Relaxed structures from a DFT study of the reaction O-Zr(C5H5)(NMe2)2* + OH → O-Zr(C5H5)(NMe2)(OH)* + NMe2 (ligand's substitution by a radical; following O-H* + ZrCp(NMe2)3 → O-Zr(C5H5)(NMe2)2* + HNMe2; the grafted Zr is bonded to two O of the surface) on hydroxylated monoclinic ZrO2(-111), with 4.5 bridging OH per nm²

They can include metastable forms and reference structures, such as a clean host or a free molecule. Learned potentials proposed many of the starting structures, and made any amorphous part.

A slab (C7H23NO79Zr37), relaxed in r2SCAN+rVV10 with the first 45 atoms held:
147
Lattice="11.9703 0 0 -4.9808 11.1149 0 0 0 27.5" pbc="T T F"
H 0.136 2.003 6.001
H 6.455 5.707 6.001
H 0.808 9.414 6
H 7.439 2.71 6.131
H 1.79 6.416 6.131
H -3.862 10.115 6.135
O -0.314 2.757 6.399
O 6.005 6.461 6.4
O 0.357 10.167 6.4
O 7.946 3.331 6.665
O 2.297 7.037 6.664
O -3.355 10.739 6.665
O 10.665 0.424 7.316
O 5.014 4.129 7.315
O -0.636 7.834 7.316
O 4.15 0.677 7.63
O 8.146 0.699 7.563
Zr 9.684 2.355 7.648
O -1.501 4.382 7.631
O 2.496 4.404 7.561
Zr 4.033 6.059 7.648
O -3.154 8.109 7.562
O 4.819 8.087 7.63
Zr -1.617 9.764 7.648
Zr 3.741 2.632 8.046
Zr -1.91 6.337 8.046
Zr 4.411 10.042 8.046
Zr 6.226 0.108 8.101
Zr 0.575 3.813 8.1
Zr 6.894 7.518 8.101
O 1.75 2.014 8.175
O 8.07 5.719 8.178
O 2.42 9.424 8.178
Zr 0.501 0.4 8.405
Zr 6.821 4.106 8.405
Zr 1.17 7.811 8.405
O 5.89 2.14 8.743
O 0.24 5.845 8.743
O 6.559 9.55 8.743
O -0.659 2.231 9.026
O 5.661 5.936 9.027
O 0.01 9.641 9.027
O 8.57 3.07 9.241
O 2.919 6.775 9.241
O -2.731 10.48 9.24
O 3.792 3.009 9.975
O -1.866 6.692 9.994
O 4.472 10.425 9.998
O 6.689 0.182 10.316
O 1.019 3.902 10.305
O 7.355 7.594 10.342
O 0.244 0.314 10.545
O 6.571 4.022 10.54
O 0.913 7.727 10.544
Zr 5.567 2.025 10.839
Zr -0.096 5.734 10.84
Zr 6.212 9.456 10.89
O 4.252 0.468 11.038
O 4.919 7.874 11.031
O -1.403 4.164 11.079
Zr -0.269 2.331 11.162
Zr 6.041 6.036 11.169
Zr 0.395 9.747 11.16
Zr -2.678 10.96 11.247
Zr 8.618 3.531 11.284
Zr 2.97 7.266 11.253
O 9.754 1.729 11.435
O 4.082 5.448 11.387
O -1.574 9.128 11.388
Zr 8.461 0.146 11.61
Zr 2.775 3.879 11.558
Zr -2.881 7.564 11.595
O 1.793 1.879 11.854
O 8.1 5.534 11.934
O 2.465 9.291 11.891
O 7.304 1.984 12.08
O 1.638 5.7 12.101
O -3.995 9.411 12.129
O 4.557 2.981 12.39
O -1.102 6.608 12.443
O 5.239 10.309 12.498
O -0.219 2.764 13.202
O 6.077 6.483 13.204
O 0.415 10.127 13.175
O 3.306 7.332 13.381
O -2.321 11.076 13.384
O 8.939 3.591 13.549
O 8.159 0.07 13.722
O 2.44 3.751 13.659
O -3.236 7.448 13.691
Zr 1.541 1.765 14.001
Zr 2.163 9.183 14.014
Zr 7.813 5.457 14.069
O 0.256 0.181 14.326
Zr 4.55 3.249 14.344
Zr 2.14 5.795 14.31
Zr -3.549 9.495 14.312
O 5.654 1.418 14.415
Zr 7.63 2.002 14.365
Zr -1.07 6.985 14.374
O 0.939 7.588 14.36
O 6.577 3.848 14.503
Zr 5.266 10.678 14.561
Zr -1.228 3.643 14.771
O 0.184 5.204 14.814
O 4.169 5.227 14.775
Zr 4.955 7.234 14.78
O -1.487 8.914 14.772
Zr -0.696 10.956 14.758
O 6.509 8.896 14.876
O 3.978 9.117 15.032
O 9.813 1.632 15.149
O -2.346 5.49 15.127
O 3.295 1.792 15.156
O 0.521 2.594 15.709
O 1.101 10.122 15.734
O 6.696 6.319 15.785
O 3.012 6.824 16.045
O -2.574 10.559 16.016
H 1.606 10.868 16.112
H 7.192 7.023 16.218
H 1.008 3.149 16.323
H 2.004 0.232 16.395
O 7.512 1.506 16.351
H 2.54 7.577 16.418
O 10.142 3.489 16.869
H 0.02 0.842 17.035
N 5.25 10.781 17.035
Zr 9.211 1.615 17.25
H 7.289 10.216 17.166
H 9.859 4.315 17.268
H 5.325 8.694 17.365
H 3.711 9.41 17.478
C 6.627 11.031 17.479
C 4.763 9.58 17.701
H 6.703 11.103 18.572
H 6.455 2.086 18.808
H 4.891 9.64 18.79
C 7.473 1.976 19.144
H 8.226 4.062 19.078
C 8.42 3.013 19.253
C 8.121 0.76 19.433
H 2.686 10.895 19.416
C 9.657 2.44 19.653
C 9.467 1.052 19.768
H 10.581 2.974 19.823
H 10.214 0.336 20.073

A slab (C7H23NO79Zr37), relaxed in r2SCAN+rVV10 with the first 45 atoms held:
147
Lattice="11.9703 0 0 -4.9808 11.1149 0 0 0 27.5" pbc="T T F"
H 0.136 2.003 6.001
H 6.455 5.707 6.001
H 0.808 9.414 6
H 7.439 2.71 6.131
H 1.79 6.416 6.131
H -3.862 10.115 6.135
O -0.314 2.757 6.399
O 6.005 6.461 6.4
O 0.357 10.167 6.4
O 7.946 3.331 6.665
O 2.297 7.037 6.664
O -3.355 10.739 6.665
O 10.665 0.424 7.316
O 5.014 4.129 7.315
O -0.636 7.834 7.316
O 4.15 0.677 7.63
O 8.146 0.699 7.563
Zr 9.684 2.355 7.648
O -1.501 4.382 7.631
O 2.496 4.404 7.561
Zr 4.033 6.059 7.648
O -3.154 8.109 7.562
O 4.819 8.087 7.63
Zr -1.617 9.764 7.648
Zr 3.741 2.632 8.046
Zr -1.91 6.337 8.046
Zr 4.411 10.042 8.046
Zr 6.226 0.108 8.101
Zr 0.575 3.813 8.1
Zr 6.894 7.518 8.101
O 1.75 2.014 8.175
O 8.07 5.719 8.178
O 2.42 9.424 8.178
Zr 0.501 0.4 8.405
Zr 6.821 4.106 8.405
Zr 1.17 7.811 8.405
O 5.89 2.14 8.743
O 0.24 5.845 8.743
O 6.559 9.55 8.743
O -0.659 2.231 9.026
O 5.661 5.936 9.027
O 0.01 9.641 9.027
O 8.57 3.07 9.241
O 2.919 6.775 9.241
O -2.731 10.48 9.24
O 3.792 3.014 9.978
O -1.86 6.696 9.994
O 4.469 10.433 9.989
O 6.687 0.181 10.312
O 1.022 3.907 10.31
O 7.356 7.588 10.332
O 0.242 0.317 10.545
O 6.57 4.023 10.542
O 0.916 7.729 10.545
Zr 5.566 2.026 10.84
Zr -0.093 5.735 10.842
Zr 6.218 9.45 10.87
O 4.252 0.468 11.035
O 4.918 7.873 11.017
O -1.407 4.167 11.067
Zr -0.272 2.337 11.17
Zr 6.04 6.036 11.164
Zr 0.394 9.748 11.166
Zr -2.68 10.962 11.246
Zr 8.617 3.529 11.288
Zr 2.971 7.27 11.255
O 9.757 1.727 11.449
O 4.081 5.45 11.392
O -1.568 9.13 11.394
Zr 8.448 0.149 11.598
Zr 2.776 3.881 11.565
Zr -2.877 7.564 11.589
O 1.792 1.881 11.855
O 8.105 5.539 11.926
O 2.459 9.297 11.9
O 7.298 1.98 12.078
O 1.643 5.706 12.111
O -3.991 9.403 12.102
O 4.557 2.974 12.4
O -1.088 6.618 12.444
O 5.213 10.281 12.462
O -0.211 2.821 13.204
O 6.081 6.482 13.197
O 0.421 10.147 13.189
O 3.321 7.355 13.388
O -2.301 11.071 13.38
O 8.929 3.594 13.543
O 8.169 0.075 13.724
O 2.441 3.752 13.669
O -3.221 7.456 13.687
Zr 1.538 1.763 13.994
Zr 7.814 5.459 14.049
Zr 2.178 9.198 14.031
O 0.243 0.182 14.16
Zr 2.144 5.799 14.317
O 0.949 7.599 14.35
Zr -3.56 9.493 14.299
Zr 7.642 2.014 14.393
Zr 4.552 3.247 14.353
Zr -1.054 6.997 14.376
O 5.663 1.421 14.465
O 6.578 3.855 14.511
Zr 5.283 10.684 14.484
Zr -1.234 3.641 14.802
O 4.172 5.231 14.774
Zr 4.956 7.243 14.775
O -1.486 8.925 14.817
O 6.5 8.897 14.828
Zr -0.705 10.959 14.763
O 0.207 5.212 14.868
O 9.809 1.671 15.106
O -2.322 5.476 15.069
O 3.989 9.138 15.089
O 3.288 1.785 15.154
O 0.494 2.54 15.72
O 6.706 6.333 15.775
O 1.098 10.123 15.75
O 3.028 6.834 16.048
O -2.741 10.556 16.005
H 1.606 10.862 16.131
H 7.215 7.024 16.212
H 1.058 3.09 16.269
H 1.752 0.183 16.382
O 7.593 1.583 16.392
H 2.571 7.597 16.422
O 5.582 10.965 16.667
H 8.13 4.268 17.041
Zr 9.343 1.471 17.226
N 10.132 3.548 17.2
H 5.712 10.176 17.195
H 9.328 5.508 17.402
C 9.05 4.468 17.596
H -0.1 4.731 17.565
C -0.652 3.885 18
H 0.028 3.035 18.082
H 6.869 0.064 18.714
H 8.828 4.37 18.666
H 4.182 9.828 18.891
H -0.936 4.179 19.016
C 7.811 0.462 19.058
C 4.049 10.874 19.13
C 8.054 1.796 19.443
H 7.322 2.589 19.464
C 10.033 0.656 19.576
H 11.076 0.42 19.734
C 9.424 1.912 19.775
H 9.916 2.801 20.135

A slab (C7H23NO79Zr37), relaxed in r2SCAN+rVV10 with the first 45 atoms held:
147
Lattice="11.9703 0 0 -4.9808 11.1149 0 0 0 27.5" pbc="T T F"
H 0.136 2.003 6.001
H 6.455 5.707 6.001
H 0.808 9.414 6
H 7.439 2.71 6.131
H 1.79 6.416 6.131
H -3.862 10.115 6.135
O -0.314 2.757 6.399
O 6.005 6.461 6.4
O 0.357 10.167 6.4
O 7.946 3.331 6.665
O 2.297 7.037 6.664
O -3.355 10.739 6.665
O 10.665 0.424 7.316
O 5.014 4.129 7.315
O -0.636 7.834 7.316
O 4.15 0.677 7.63
O 8.146 0.699 7.563
Zr 9.684 2.355 7.648
O -1.501 4.382 7.631
O 2.496 4.404 7.561
Zr 4.033 6.059 7.648
O -3.154 8.109 7.562
O 4.819 8.087 7.63
Zr -1.617 9.764 7.648
Zr 3.741 2.632 8.046
Zr -1.91 6.337 8.046
Zr 4.411 10.042 8.046
Zr 6.226 0.108 8.101
Zr 0.575 3.813 8.1
Zr 6.894 7.518 8.101
O 1.75 2.014 8.175
O 8.07 5.719 8.178
O 2.42 9.424 8.178
Zr 0.501 0.4 8.405
Zr 6.821 4.106 8.405
Zr 1.17 7.811 8.405
O 5.89 2.14 8.743
O 0.24 5.845 8.743
O 6.559 9.55 8.743
O -0.659 2.231 9.026
O 5.661 5.936 9.027
O 0.01 9.641 9.027
O 8.57 3.07 9.241
O 2.919 6.775 9.241
O -2.731 10.48 9.24
O 3.792 3.013 9.978
O -1.86 6.696 9.994
O 4.469 10.433 9.989
O 6.687 0.181 10.313
O 1.022 3.907 10.31
O 7.356 7.588 10.332
O 0.242 0.317 10.545
O 6.57 4.023 10.542
O 0.916 7.729 10.545
Zr 5.566 2.026 10.84
Zr -0.093 5.735 10.842
Zr 6.218 9.45 10.87
O 4.252 0.468 11.036
O 4.918 7.872 11.017
O -1.407 4.167 11.068
Zr -0.272 2.338 11.17
Zr 6.04 6.036 11.164
Zr 0.393 9.748 11.167
Zr -2.68 10.962 11.246
Zr 8.617 3.528 11.288
Zr 2.97 7.27 11.255
O 9.757 1.727 11.449
O 4.081 5.45 11.392
O -1.568 9.13 11.394
Zr 8.448 0.148 11.598
Zr 2.776 3.881 11.565
Zr -2.877 7.564 11.589
O 1.791 1.881 11.855
O 8.106 5.539 11.926
O 2.459 9.297 11.899
O 7.298 1.98 12.078
O 1.643 5.706 12.112
O -3.991 9.403 12.102
O 4.557 2.974 12.4
O -1.088 6.618 12.444
O 5.213 10.281 12.462
O -0.211 2.821 13.205
O 6.08 6.48 13.197
O 0.421 10.146 13.189
O 3.32 7.355 13.388
O -2.301 11.071 13.38
O 8.928 3.593 13.544
O 8.169 0.075 13.723
O 2.441 3.752 13.67
O -3.221 7.456 13.687
Zr 1.537 1.763 13.995
Zr 7.814 5.459 14.049
Zr 2.177 9.198 14.032
O 0.243 0.182 14.16
Zr 2.143 5.799 14.317
Zr -3.561 9.493 14.298
Zr 7.641 2.012 14.394
Zr 4.552 3.247 14.353
Zr -1.054 6.997 14.376
O 0.949 7.599 14.351
O 5.662 1.42 14.465
O 6.578 3.854 14.513
Zr 5.282 10.684 14.483
Zr -1.235 3.641 14.802
O 4.172 5.231 14.774
Zr 4.955 7.243 14.775
O -1.486 8.925 14.817
O 6.5 8.896 14.828
Zr -0.706 10.958 14.763
O 0.207 5.212 14.867
O 9.808 1.669 15.106
O -2.322 5.476 15.069
O 3.989 9.138 15.089
O 3.288 1.785 15.155
O 0.492 2.541 15.721
O 6.705 6.333 15.775
O 1.098 10.123 15.75
O 3.03 6.835 16.049
O -2.741 10.556 16.005
H 1.606 10.864 16.129
H 7.214 7.025 16.211
H 1.056 3.092 16.27
H 1.752 0.182 16.384
O 7.594 1.573 16.392
H 2.573 7.597 16.423
O 5.587 10.966 16.665
H 8.114 4.248 17.025
Zr 9.345 1.468 17.226
N 10.123 3.549 17.196
H 5.724 10.177 17.192
H 9.297 5.5 17.389
C 9.029 4.458 17.584
H -0.129 4.758 17.565
C -0.668 3.903 17.998
H 0.026 3.064 18.078
H 6.907 0.009 18.71
H 8.801 4.361 18.653
H 4.253 9.834 18.911
H -0.957 4.189 19.014
C 7.836 0.434 19.056
C 4.091 10.878 19.141
C 8.042 1.777 19.435
H 7.289 2.551 19.443
C 10.05 0.689 19.584
H 11.097 0.482 19.75
C 9.406 1.93 19.772
H 9.872 2.834 20.129
